Computed values

| formula | symmetry | system | theory | remark | result |
|---|---|---|---|---|---|
| Rh2AlSc | Fm-3m | - | rev-vdW-DF2 | - | density of states within about 0.2 eV of the Fermi level 0.150 states/eV per atom; mean Fermi velocity 4.694 10⁵ m/s |
| CoCaPH | R-3m | - | HSE06 | - | density of states within about 0.2 eV of the Fermi level 0.467 states/eV per atom |
| yttrium dialuminide (YAl2) | P6/mmm | - | r²SCAN | doubtful | density of states within about 0.2 eV of the Fermi level 0.365 states/eV per atom |
| Mg4Pt2GaGe | P-6m2 | - | BLYP | - | density of states within about 0.2 eV of the Fermi level 0.164 states/eV per atom |
| Nb3W4 | R-3m | - | r²SCAN | - | density of states within about 0.2 eV of the Fermi level 0.465 states/eV per atom |
| TaTi2Si3 | P2/m | - | optB88-vdW | - | density of states within about 0.2 eV of the Fermi level 0.658 states/eV per atom |
| Ni2ZrP2 | I4/mmm | -1% (100) biaxial strain | LDA | - | density of states within about 0.2 eV of the Fermi level 0.358 states/eV per atom |
| LiCdAs | R-3m | - | LDA | - | density of states within about 0.2 eV of the Fermi level 0.034 states/eV per atom |
| ZrTiGe2Si2 | C2 | - | OFR2 | - | density of states within about 0.2 eV of the Fermi level 0.354 states/eV per atom |
| NiRhWV | Pmmm | - | r²SCAN | - | density of states within about 0.2 eV of the Fermi level 0.606 states/eV per atom; mean Fermi velocity 4.675 10⁵ m/s; shear modulus (Hill average) 121.0 GPa; Young's modulus (Hill average) 315.8 GPa; Poisson's ratio (Hill average) 0.305; longitudinal speed of sound in a polycrystal 5.870 km/s |
| CuZnHf2 | P4/mmm | - | LDA+SOC | - | density of states within about 0.2 eV of the Fermi level 1.120 states/eV per atom; mean Fermi velocity 2.113 10⁵ m/s |
| MnGa | Cmcm | +1.2% shear strain between [100] and [010] | r²SCAN | - | density of states within about 0.2 eV of the Fermi level 0.537 states/eV per atom; mean Fermi velocity 5.193 10⁵ m/s; spin polarisation near the Fermi level -46.89 %; largest spin moment on one atom 3.565 μB; energy relative to the unstrained cell 0.235 meV/atom; shear stress 0.418 GPa |